Simulation summary

formula & symmetry & system & functional & remark & result & measured \\
\hline
rhombohedral intermetallic Zr4Co2NiZn & R-3m, rhombohedral & - & HSE03 & - & volume per atom 16.5 Å³ per atom & - \\
Ba2ScFeO6 & P4/mmm & P4/mmm order with 67% unlike pairs & DFT-r2SCAN & - & max. atomic spin moment ms 2.794 Bohr magnetons; energy difference ΔE with respect to the Fm-3m ordered configuration 20.87 meV/atom & - \\
CrCoPt2 & P4/mmm & +1.5% biaxial strain in the (001) plane & DFT-HSE06 & - & computed band-gap energy 0.00 eV & - \\
cubic intermetallic MnPdNi4 & F-43m, cubic & ferromagnetic alignment & DFT (LDA) & - & computed band-gap energy 0.00 eV & - \\
β-As2Te3 & R-3m & - & HSE06+D3 & - & computed band-gap energy 0.40 eV & As2Te3 (C2/m): band gap 1.0 eV (298 K) \\
Rh5CuAl6 & Cmmm & - & DFT-r2SCAN & - & E_form -0.99 eV atom⁻¹ & - \\
Ni2Ge & P-62m & +2% biaxial strain in the (0001) plane & DFT-PBEsol & - & average DOS within approximately ±0.2 eV of the Fermi level 0.513 states/eV per atom; strain energy per atom 6.221 meV/atom; ⟨σ∥⟩ (tension positive) 3.715 GPa & - \\
CuS & C2/m & - & TM & doubtful: it relaxed to a cell whose proportions differ from the given one's by over 8% & average DOS within approximately ±0.2 eV of the Fermi level 0.500 states/eV per atom; Fermi velocity averaged over the Fermi surface 6.488 10⁵ m/s & - \\